Compound; Symmetry; Case; Method; Result
PdCu₂In; P4/mmm; -; HSE06 hybrid DFT; mean density of states in a window of roughly ±0.4 eV centred on EF 0.293 states/eV per atom
Ge; P-3m1; Be_Ge, 1 in 36; r2SCAN meta-GGA; "unit cell dimension a 3.969 Å; unit cell dimension c 6.582 Å; ⟨dNN⟩ (dopant site, 4-fold coordination) 2.256 Å"
Ni₂AgCuAl₆; P3m1; -; MACE-MPA-0 (machine-learned potential); mean atomic volume 15.0 A^3/atom
Ir₄Rh₃; I4/mmm; -; GGA-PBEsol; mean atomic volume 13.8 A^3/atom